When ordered In₀.₇₅Ga₀.₂₅Se (No. 156) is calculated with SevenNet-l3i5+D3(BJ) (machine-learned potential), the lowest zone-center optical phonon frequency (negative if imaginary) is 16.42 cm-1. When TiIn₂FeO₆ (No. 187) is calculated with PET-OMat-S (machine-learned potential), the lowest zone-center optical phonon frequency (negative if imaginary) is 72.81 cm-1. We ran SevenNet-0 (machine-learned potential) on chromium disilicide (CrSi₂) (No. 181) (biaxially strained by -2.25% in the (0001) plane) and found that its lowest zone-center optical phonon frequency (negative if imaginary) is 106.5 cm-1. When ordered Hg₀.₅Zn₀.₅S (No. 156) is calculated with PET-OMat-S (machine-learned potential), the lowest zone-center optical phonon frequency (negative if imaginary) is 44.48 cm-1. When Mg3ZnO4 (P4/mmm) is calculated with MACE-MPA-0+D3(BJ) (machine-learned potential), the lowest zone-center optical phonon frequency (negative if imaginary) is 139.2 cm-1. When AlB2-type hafnium diboride (No. 191) (under uniaxial strain of -1.5% in the [0001] direction) is calculated with DFT-PBE, the lowest zone-center optical phonon frequency (negative if imaginary) is 447.1 cm-1. We ran DFT-PBE on B₂NP (No. 156) and found that its lowest zone-center optical phonon frequency (negative if imaginary) is 274.6 cm-1. When Al2Ni (P-3m1) is calculated with EAM (force field) (remark: doubtful: it relaxed to a cell whose proportions differ from the given one's by over 8%), the lowest zone-center optical phonon frequency (negative if imaginary) is 109.7 cm-1. We ran CHGNet 0.3.0 (machine-learned potential) on ordered AlP₀.₅Sb₀.₅ (No. 156) and found that its lowest zone-center optical phonon frequency (negative if imaginary) is 69.64 cm-1. When MgNaAs (No. 129) (biaxially strained by +2.4% in the (001) plane) is calculated with SevenNet-0+D3(BJ) (machine-learned potential), the lowest zone-center optical phonon frequency (negative if imaginary) is 86.89 cm-1. We ran PET-OMAD-S (machine-learned potential) on Hf3As2S3 (P-62m) and found that its lowest zone-center optical phonon frequency (negative if imaginary) is 67.62 cm-1. When ScAgPBr (No. 160) is calculated with MACE-MPA-0 (machine-learned potential), the lowest zone-center optical phonon frequency (negative if imaginary) is 81.13 cm-1. When low quartz (silica) (under uniaxial strain of +3% in the [1-100] direction) is calculated with CHGNet 0.3.0+D3(BJ) (machine-learned potential), the lowest zone-center optical phonon frequency (negative if imaginary) is 101.7 cm-1. When AgW₄Ta₃ (No. 6) is calculated with EAM (force field), the lowest zone-center optical phonon frequency (negative if imaginary) is 62.54 cm-1. We ran SevenNet-l3i5+D3(BJ) (machine-learned potential) on indium monoselenide (InSe) (No. 160) and found that its lowest zone-center optical phonon frequency (negative if imaginary) is 30.62 cm-1. When magnesium cyanamide (MgCN₂) (No. 166) is calculated with DFT-PBEsol, the lowest zone-center optical phonon frequency (negative if imaginary) is 257.0 cm-1. We ran DFT-r2SCAN on YSc2N3 (Immm) (+0.5% uniaxial strain along [100]) and found that its lowest zone-center optical phonon frequency (negative if imaginary) is 151.3 cm-1. We ran DFT-PBEsol on aluminum vanadate (AlVO₄) (No. 113) and found that its lowest zone-center optical phonon frequency (negative if imaginary) is -299.4 cm-1. When TaFeSb (F-43m) (on the lattice of VFeSb) is calculated with MACE-MPA-0+D3(BJ) (machine-learned potential), the lowest zone-center optical phonon frequency (negative if imaginary) is 187.5 cm-1. When Fe6PtCu (P4/mmm) is calculated with PET-OMat-S (machine-learned potential), the lowest zone-center optical phonon frequency (negative if imaginary) is 107.8 cm-1. We ran MACE-MPA-0 (machine-learned potential) on Fe6ZnGe (P2/m) and found that its lowest zone-center optical phonon frequency (negative if imaginary) is -32.51 cm-1. We ran PET-OMAD-S+D3(BJ) (machine-learned potential) on SnTiS₄ (No. 156) and found that its lowest zone-center optical phonon frequency (negative if imaginary) is 37.36 cm-1. We ran DFT-PBEsol on cubic strontium titanate (under uniaxial strain of +2.4% in the [110] direction) and found that its lowest zone-center optical phonon frequency (negative if imaginary) is -144.8 cm-1, its mean high-frequency relative permittivity is 6.391 and its mean long-wavelength refractive index is 2.528. In experiments on unstrained SrTiO3 (Pm-3m), the electronic permittivity is 6.2 (from n squared). In experiments on unstrained SrTiO3 (cubic, Pm-3m), the refractive index is 2.41 (mean index). When WO3 (Pm-3m) (-0.8% uniaxial strain along [001]) is calculated with SevenNet-l3i5 (machine-learned potential), the lowest zone-center optical phonon frequency (negative if imaginary) is -129.1 cm-1. When B₃N₂As (No. 187) is calculated with rev-vdW-DF2, the lowest zone-center optical phonon frequency (negative if imaginary) is -435.5 cm-1. When Zr5CuPb3 (P63/mcm) (at 0.5 GPa) is calculated with MACE-MPA-0 (machine-learned potential), the lowest zone-center optical phonon frequency (negative if imaginary) is 26.11 cm-1. We ran SevenNet-0 (machine-learned potential) on Mg3CdGe4O8 (Pm) and found that its lowest zone-center optical phonon frequency (negative if imaginary) is 17.42 cm-1. We ran DFT-r2SCAN on hexagonal close-packed osmium and found that its lowest zone-center optical phonon frequency (negative if imaginary) is 166.9 cm-1. When ScNbC2 (P4/mmm) is calculated with MACE-MPA-0 (machine-learned potential), the lowest zone-center optical phonon frequency (negative if imaginary) is 155.1 cm-1. When WNb (No. 65) (at a pressure of 12 GPa) is calculated with DFT-PBE, the lowest zone-center optical phonon frequency (negative if imaginary) is 170.1 cm-1. When ordered Bi₂Se₀.₇₅S₀.₂₅ (No. 156) is calculated with GFN1-xTB (tight binding) (remark: doubtful: it relaxed to a cell whose proportions differ from the given one's by over 8%), the lowest zone-center optical phonon frequency (negative if imaginary) is 29.81 cm-1. When ScOBiS2 (P4/nmm) is calculated with MACE-MPA-0+D3(BJ) (machine-learned potential), the lowest zone-center optical phonon frequency (negative if imaginary) is 22.84 cm-1.